First-principles data

crystal & system & method & remark & result \\
\hline
face-centered cubic Rh(100)/tetragonal BaHfN$_2$(001) interface & - & r²SCAN+rVV10 & this method failed a lab check: work of separation & work of separation 1.52 J/m² \\
Ag(001) on HfO2(210) (polar orthorhombic hafnia structure) & - & r²SCAN+rVV10 with HSE06 band edges & - & electron barrier 2.60 eV \\
BiScO3/SrHf0.5Sn0.5O3 on BaSnO3(001) & - & a dielectric-dependent hybrid+SOC & - & hole barrier from the first layer into the second 1.172 eV; computed first layer's gap 3.422 eV; computed second layer's gap 6.476 eV \\
film of YGa on CdTe(001) & - & r²SCAN with HSE06 band edges & this method failed its lab check & electron barrier 0.41 eV; hole barrier 0.83 eV \\
NaCl-type TbTe(100)/SiO$_2$(001) [P4$_1$2$_1$2] interface & - & r²SCAN+rVV10 & - & shortest distance across 2.03 Å \\
Ni(001) on ThO2(110) (fluorite structure) & - & r²SCAN+rVV10 with HSE06 band edges & - & electron barrier 3.20 eV \\
amorphous Si1O0.8N0.8 on 3C-SiC & - & r²SCAN with hybrid band edges & a learned potential made the glass; this method failed its lab check & electron barrier 3.466 eV; hole barrier 0.74 eV \\
monoclinic Bi$_2$Se$_3$O$_{10}$(110)/rhombohedral YOF(01-12) interface & - & r²SCAN+rVV10 & - & work of separation 0.60 J/m²; shortest distance across 2.17 Å; interface dipole 0.76 eV \\
film of TaIr$_3$ on 4H-SiC(000-1) & - & DFT-r2SCAN & - & interface energy 1.52 J/m² \\
cubic BaZrO$_3$(100) on a cubic SrTe(100) substrate & - & r²SCAN+rVV10 with HSE06 band edges & - & valence offset (film less substrate) -2.85 eV; conduction offset (film less substrate) -0.37 eV \\
R3c BiFeO3(11-20) on P-3m1 BaMg2Sb2(10-11) & - & r²SCAN+rVV10 with HSE06 band edges & - & valence offset (film less substrate) -2.52 eV; conduction offset (film less substrate) -0.31 eV \\
interfacial Se occupying Ge or Si lattice sites in the SiO$_2$/Si$_{0.5}$Ge$_{0.5}$(001) heterostructure & 0.81×10¹⁴ atoms/cm² & DFT-r2SCAN & another sort of site lies lower; an idealized interface; this method failed its lab check & potential step from the dopant (rise of SiO2's bands against Si0.5Ge0.5's) -0.14 eV \\
film of PdGa on Si(100) & - & DFT-r2SCAN & - & interface energy 1.08 J/m² \\
AlAsP (P fraction 0.625)/AlP interface grown on AlAs$_{0.375}$P$_{0.625}$(001) & - & HSE06+SOC & - & electron barrier from the first layer into the second -0.166 eV; hole barrier from the first layer into the second 0.192 eV; computed first layer's gap 2.078 eV; computed second layer's gap 2.103 eV \\
Rh(111)/corundum-type In$_2$O$_3$(01−12) stack & - & r²SCAN+rVV10 & - & spacing 1.89 Å \\
film of Pb on GaP(110) & - & r²SCAN with HSE06 band edges & this method failed a lab check: a barrier's change between two contacts on one III–V crystal; this method failed a lab check: a barrier's change between two nitrides or other such compounds on Si or Ge & electron barrier 1.45 eV; hole barrier 0.78 eV \\
hexagonal TiSe(10-10)/cubic CoSi(100) interface & - & r²SCAN+rVV10 & - & work of separation 1.66 J/m²; shortest distance across 2.25 Å; contact potential -0.63 eV \\
Os(0001) on CdF2(110) (fluorite structure) & - & r²SCAN+rVV10 & - & spacing 2.15 Å \\
cubic GaSb(110) on a tetragonal CuGaTe$_2$(110) substrate & - & r²SCAN+rVV10 with HSE06 band edges & - & valence offset (film less substrate) 0.41 eV \\
HgMgTe (Hg fraction 0.5)/HgCdTe (Hg fraction 0.0625) interface grown on CdTe(001) & - & HSE06+SOC & - & electron barrier from the first layer into the second 0.053 eV; hole barrier from the first layer into the second -0.083 eV; computed first layer's gap 1.164 eV; computed second layer's gap 1.134 eV \\
AlGaAs (Al fraction 0.8125)/AlGaAs (Al fraction 0.1875) interface grown on GaAs(001) & - & HSE06+SOC & - & electron barrier from the first layer into the second -0.066 eV; hole barrier from the first layer into the second -0.367 eV; computed first layer's gap 1.967 eV; computed second layer's gap 1.534 eV \\
a-Si$_{0.9}$Sn$_{0.1}$O$_2$/1L-MoSe$_2$ interface & - & dielectric-dependent PBE0 & a learned potential made the glass; this method failed its lab check & computed insulator gap 9.521 eV \\
1L-WSe$_2$ in contact with NbSe$_2$ & - & r²SCAN+rVV10 with HSE06 band edges & this method failed a lab check: a barrier's change between two contacts, against spectra & electron barrier 1.833 eV; hole barrier -0.083 eV \\
hexagonal Zr(0001)/tetragonal BiOCl(001) interface & - & r²SCAN+rVV10 & this method failed a lab check: work of separation & work of separation 1.48 J/m² \\
full-Heusler Co$_2$FeAl(110)/tetragonal AlInAs$_2$(100) [zincblende (110)] interface & - & r²SCAN+rVV10 & this method failed a lab check: work of separation & work of separation 2.39 J/m² \\
Si$_{0.75}$Ge$_{0.1875}$Sn$_{0.0625}$/Si interface grown on Si$_{0.75}$Ge$_{0.25}$(001) & - & HSE06+SOC & - & electron barrier from the first layer into the second -0.203 eV; hole barrier from the first layer into the second 0.289 eV; computed first layer's gap 0.875 eV; computed second layer's gap 0.961 eV \\
cuprite Cu$_2$O(110) on an orthorhombic Sc$_2$Se$_3$(001) substrate & - & r²SCAN+rVV10 with HSE06 band edges & - & valence offset (film less substrate) -0.16 eV; conduction offset (film less substrate) 0.54 eV \\
cubic CaF$_2$(111)/CaF2-type NiSi$_2$(111) interface & - & r²SCAN+rVV10 & this method missed its lab check & electronic permittivity of the film along the normal 2.21 \\
ReO3-type ScF$_3$(110) on a 2H delafossite AgAlO$_2$(10-10) substrate & - & r²SCAN+rVV10 with HSE06 band edges & - & valence offset (film less substrate) -4.00 eV; conduction offset (film less substrate) 1.92 eV \\
I41/amd WB(001) on R-3c Al2O3(01-12) & - & r²SCAN+rVV10 & - & shortest distance across 1.50 Å; interface dipole 0.89 eV \\
amorphous Ca0.7Al0.3O0.84N0.21 on GaN & - & dielectric-dependent PBE0 & a learned potential made the glass & computed insulator gap 3.838 eV \\
I-42d CuInTe2(001) on F-43m CuI(100), fit 2 & - & r²SCAN+rVV10 & not checked against measurements & valence offset (film less substrate) -0.15 eV; conduction offset (film less substrate) -1.39 eV \\